DFT results

According to rMS-RPBEl, RuSe2Zr6 in P-62m has an E_f of -0.72 eV atom⁻¹.
According to HSE06, CoGa2Ir in P4/mmm (remark: doubtful: it includes the strain energy of another functional's geometry) has an E_f of -0.42 eV atom⁻¹.
At the LDA level, an isolated sheet of MoSeTe3V in C2/m (1 monolayer) (remark: doubtful: it includes the strain energy of another functional's geometry) shows an E_f of -0.23 eV atom⁻¹.
According to rev-vdW-DF2, ordered Al0.75In0.25Se in Cm has an E_f of -0.67 eV atom⁻¹.
At the HSE06 level, Cu4GePbS4Se2 in Cm (remark: doubtful: it includes the strain energy of another functional's geometry) shows an E_f of -0.33 eV atom⁻¹.
According to LDA, Ag3BGa2O12Zn6 in I222 (remark: doubtful: it includes the strain energy of another functional's geometry) has an E_f of -1.63 eV atom⁻¹.
At the r2SCAN level, ordered Cd0.25Zn0.75S in Pmn21 shows an E_f of -0.91 eV atom⁻¹.
At the LDA level, C3Ta2W in I4/mmm (remark: doubtful: it includes the strain energy of another functional's geometry) shows an E_f of -0.37 eV atom⁻¹.
According to LAK, HfSi3Ti2 in C2 (remark: doubtful: it includes the strain energy of another functional's geometry) has an E_f of -0.71 eV atom⁻¹.
At the GAM level, PtSc3Si2Zn3 in P-62m (remark: doubtful: it includes the strain energy of another functional's geometry) shows an E_f of -0.52 eV atom⁻¹.
At the PBEsol level, CaPPt3 in I4mm shows an E_f of -0.87 eV atom⁻¹.
According to r2SCAN-L, Br4CaTl2 in C2/m (remark: doubtful: it includes the strain energy of another functional's geometry) has an E_f of -1.62 eV atom⁻¹.